strontium aluminum gallium sulfide (SrAlGaS4) (I222) / HSE / calculated band-gap energy: 4.47 eV